DFT results

1. ordered Hf0.5Zr0.5O2 in Pc, #7, v_O–Y_Hf center, ordered alloy, ground-state structure in each charge state: hybrid DFT (HSE06) (remark: the supercell may bias an open shell's anisotropy; not checked against measurements) dE_f/dε for biaxial strain in the (001) plane, tension positive, q = 0 -57 meV/%, slope of defect formation energy vs. axial tensile strain, uniaxial stress in the [100] direction, q = 0 -16 meV/%
2. beta-Ga2O3, Ge_Ga–Fe_Ga center, lowest-energy configuration for each charge state: DD-r2SCAN (remark: the supercell may bias an open shell's anisotropy; not checked against measurements) dE_f/dε for biaxial strain in the (001) plane, tension positive, q = 0 -80 meV/%, slope of defect formation energy vs. axial tensile strain, uniaxial stress in the [100] direction, q = 0 -17 meV/%
3. alpha-Al2O3, Y_Al–La_Al center, lowest-energy configuration for each charge state: DD-r2SCAN (remark: the supercell may bias an open shell's anisotropy; not checked against measurements) gradient of formation energy against tensile biaxial strain, (001) plane, charge +1, p-type limit (EF at VBM) -993 meV/%, dE_f/dε for uniaxial stress ∥ [100] (ε > 0 in tension, q = +1, EF = E_VBM, min. over orientations) -400 meV/%, max. dE_f/dε over orientations (uniaxial stress ∥ [100], tensile ε > 0, q = +1, EF = E_VBM) -323 meV/%
4. α-quartz SiO2 in P3221, Sn on Si's site next to a vacancy of O, in its lowest form at each charge: hybrid DFT (HSE06) (remark: the supercell may bias an open shell's anisotropy; not checked against measurements) gradient of formation energy against tensile biaxial strain, (001) plane, charge -1, p-type limit (EF at VBM) -39 meV/%, dE_f/dε for uniaxial stress ∥ [100] (ε > 0 in tension, q = -1, EF = E_VBM, min. over orientations) -46 meV/%, max. dE_f/dε over orientations (uniaxial stress ∥ [100], tensile ε > 0, q = -1, EF = E_VBM) -1 meV/%
5. hexagonal GeO2, Y_Ge–N_O center, lowest-energy configuration for each charge state: hybrid DFT (HSE06) (remark: the pair may not be bound; the supercell may bias an open shell's anisotropy; not checked against measurements) gradient of formation energy against tensile biaxial strain, (001) plane, charge -1, p-type limit (EF at VBM) -105 meV/%, dE_f/dε for uniaxial stress ∥ [100] (ε > 0 in tension, q = -1, EF = E_VBM, min. over orientations) -71 meV/%, max. dE_f/dε over orientations (uniaxial stress ∥ [100], tensile ε > 0, q = -1, EF = E_VBM) 14 meV/%
6. monoclinic O2Zr, Y_Zr–Ta_Zr center, lowest-energy configuration for each charge state: DFT (r2SCAN) (remark: the supercell may bias an open shell's anisotropy; not checked against measurements) gradient of formation energy against tensile biaxial strain, (001) plane, charge -1, p-type limit (EF at VBM) -84 meV/%, strain derivative of the defect formation energy under uniaxial tension along [100], charge state -1, Fermi level at the VBM -61 meV/%
7. monoclinic HfO2 in P21/c, La on Hf's site next to interstitial Cu, in its lowest form at each charge: hybrid DFT (HSE06) (remark: the supercell may bias an open shell's anisotropy; not checked against measurements) gradient of formation energy against tensile biaxial strain, (001) plane, charge +1, p-type limit (EF at VBM) -373 meV/%, strain derivative of the defect formation energy under uniaxial tension along [100], charge state +1, Fermi level at the VBM -155 meV/%
8. MgO, N_O–Ga_Mg center, lowest-energy configuration for each charge state: DD-r2SCAN (remark: the pair may not be bound; the supercell may bias an open shell's anisotropy; not checked against measurements) biaxial strain coefficient of the defect formation energy ((001) plane, tensile positive), lowest value over all orientations, charge state +2, Fermi energy at the valence-band edge -108 meV/%, max. slope of formation energy vs. (001) biaxial tensile strain across orientational variants of the defect, q = +2, EF = VBM -75 meV/%, dE_f/dε for uniaxial stress ∥ [110] (ε > 0 in tension, q = +2, EF = E_VBM, min. over orientations) -51 meV/%, max. dE_f/dε over orientations (uniaxial stress ∥ [110], tensile ε > 0, q = +2, EF = E_VBM) -35 meV/%